We ran HSEsol on the (100) surface plane of NaRbSe [P4/nmm, tetragonal] (film 4.8 angstroms in thickness) and found that its calculated min. direct gap is 2.206 eV.

When a sheet of Te2Se [R3m] (1 layer) is calculated with LDA, the calculated min. direct gap is 1.076 eV.

When RaCa2Sb2 [P-3m1] is calculated with PBEsol, the calculated min. direct gap is 1.408 eV.

We ran SG4 on the (010) surface plane of Zn₂SeTe [Cm, monoclinic] (film 6.2 angstroms in thickness) and found that its calculated min. direct gap is 1.875 eV. In experiments on bulk ZnSe0.5Te0.5 (alloy, F-43m), the band gap is 2.12 eV.

When HfIn₂O₅ [Cmcm, orthorhombic] is calculated with GW (G₀W₀@PBEsol), the calculated min. direct gap is 3.909 eV.

We ran rVV10 on a nanosheet of Mo₂WS₅Te [Cm, monoclinic] (1L) and found that its calculated min. direct gap is 1.518 eV.

We ran HSE06+D3 on a nanosheet of SnTiSe₄ [P2/c, monoclinic] (2 monolayers) and found that its calculated min. direct gap is 0.963 eV.

We ran PBEsol+D3 on the (110) surface plane of NaO [Cmce, orthorhombic] (film 10.7 angstroms in thickness) and found that its calculated min. direct gap is 2.180 eV.

We ran HSE06 on the (110) surface plane of Sn₂BaTe₃ [Pmc2₁, orthorhombic] (film 4.1 angstroms in thickness) and found that its calculated min. direct gap is 1.819 eV.

We ran HISS on ZnLaPS [R3̄m, rhombohedral] and found that its calculated min. direct gap is 1.234 eV and its hole effective mass (harmonic mean over directions) is 0.420 m0.

We ran MS1 on a nanosheet of GaS [C2/m, monoclinic] (2 monolayers) and found that its calculated min. direct gap is 2.646 eV. As measured, bulk GaS (P63/mmc) has a smallest direct gap of 2.83 eV (single crystal, 298 K, peak position, possibly excitonic, reflection peak).

When TaSr₂N₃ [C2/c, monoclinic] is calculated with HLE17, the calculated min. direct gap is 2.908 eV.

We ran MS2 on the (010) surface plane of PbS₂ [Pnnm, orthorhombic] (film 10.5 angstroms in thickness) and found that its calculated min. direct gap is 1.064 eV.

We ran HSE06 on Cu₃TlSe₂ [C2/m, monoclinic] and found that its calculated min. direct gap is 1.119 eV.

We ran HSE06 on the (010) surface of SrMg2CrN4 [Pmn21] (11.2 Å film) and found that its calculated min. direct gap is 2.685 eV.

When the (010) surface plane of AuBaSbTe₃ [P2₁/m, monoclinic] (film 6.7 angstroms in thickness) is calculated with PBEsol, the calculated min. direct gap is 0.569 eV.

We ran r2SCAN+D3(BJ) on a nanosheet of ScSe₂ [P1̄, triclinic] (3 monolayers) and found that its calculated min. direct gap is 1.893 eV.

We ran HISS on RbSb [P2₁2₁2₁, orthorhombic] and found that its calculated min. direct gap is 1.230 eV. As measured, it has a band gap of 0.88 eV.

We ran HSE06+D3(BJ) on a nanosheet of HgCdTe₂ [P2₁/c, monoclinic] (1L) and found that its calculated min. direct gap is 2.155 eV and its hole effective mass (harmonic mean over directions) is 0.640 m0.

We ran HSE12 on the (100) surface plane of AlGa₄P₄As [I4̄m2, tetragonal] (film 5.8 angstroms in thickness) and found that its calculated min. direct gap is 1.535 eV.

When a nanosheet of BiSF [P3m1, trigonal] (3 monolayers) is calculated with HSE12, the calculated min. direct gap is 1.164 eV.

We ran LDA on SnPO₃F [P2₁/c, monoclinic] and found that its calculated min. direct gap is 3.227 eV.

When the (101̄0) surface plane of beta-SrCN₂ (film 4.6 angstroms in thickness) is calculated with PBEsol, the calculated min. direct gap is 1.834 eV.

When the (110) surface of Ra2Si [Fm-3m] (11.4 Å film) is calculated with HSE12s (remark: doubtful: the gap is so narrow that the bands may be crossed or inverted), the calculated min. direct gap is 0.221 eV.